Simulation summary

r²SCAN gives ordered In0.6Al0.4As0.2Sb0.8 (R3m, rhombohedral) (-1.5% equibiaxial strain in (0001), other strain components zero) a mean distance to the nearest neighbour of 2.660 Å, a shortest distance from In to its first shell of neighbours of 2.673 Å and a longest distance from In to its first shell of neighbours of 2.813 Å.
HSE predicts that yttrium scandium gallium nitride (YScGa2N4) (P4mm, tetragonal) (same cell size and shape as YScIn2N4) has a mean distance to the nearest neighbour of 2.109 Å and a mean distance from the Ga site to its 6 nearest neighbours of 2.304 Å.
GGA-PBEsol predicts that Mo5W (C2/m) (on the lattice of Mn5W) has a mean distance to the nearest neighbour of 2.460 Å and a mean distance from the Mo site to its 14 nearest neighbours of 2.632 Å.
r²SCAN gives intermetallic Y5Co4Cu (P4/mmm, tetragonal) (same cell size and shape as Sc5Co4Cu) a mean distance to the nearest neighbour of 2.700 Å and a mean distance from the Y site to its first shell of neighbours of 2.789 Å.
r²SCAN predicts that intermetallic TiPtZnIn (F-43m, cubic) (same cell size and shape as TiNiZnIn) has a mean distance to the nearest neighbour of 2.692 Å and a mean distance from the Pt site to its 8 nearest neighbours of 2.692 Å.
r²SCAN predicts that ordered InAs0.25P0.25Sb0.5 (Cm, monoclinic) ([010]–[100] shear strain: +3.6%) has a mean distance to the nearest neighbour of 2.650 Å, a shortest distance from P to its first shell of neighbours of 2.572 Å and a longest distance from P to its first shell of neighbours of 2.632 Å.
GGA-PBEsol predicts that CoNi5 (P-62m) (on the lattice of CoPd5) has a mean distance to the nearest neighbour of 2.693 Å and a mean distance from the Ni site to its 12 nearest neighbours of 2.711 Å.
GGA-PBEsol predicts that intermetallic CoMn3Ni4 (P4/mmm, tetragonal) (uniaxial strain ∥ [110]: +2.4%, transverse dimensions constant) (remark: not the ground state) has a mean distance to the nearest neighbour of 2.453 Å, a shortest distance from Mn to its first shell of neighbours of 2.453 Å and a longest distance from Mn to its first shell of neighbours of 2.511 Å.
HSE gives Ca3GeO (Imma, orthorhombic) (same cell size and shape as Ca3SiO) a mean distance to the nearest neighbour of 2.509 Å and a mean distance from the Ge site to its 12 nearest neighbours of 3.329 Å.
r²SCAN gives intermetallic Cr3Al (Pm-3n, cubic) (same cell size and shape as Cr3Si) a mean distance to the nearest neighbour of 2.306 Å and a mean distance from the Al site to its 12 nearest neighbours of 2.504 Å.
HSE predicts that lithium sulfide (LiS) (P-1, triclinic) (same cell size and shape as LiSe) has a mean distance to the nearest neighbour of 2.328 Å and a mean distance from the S site to its 7 nearest neighbours of 2.696 Å.
r2SCAN+rVV10 gives MoSe3TeZr (P3m1, trigonal) ([1-100]–[0001] shear strain: +1.5%) a mean distance to the nearest neighbour of 2.650 Å, a shortest distance from Zr to its first shell of neighbours of 2.669 Å and a longest distance from Zr to its first shell of neighbours of 2.682 Å.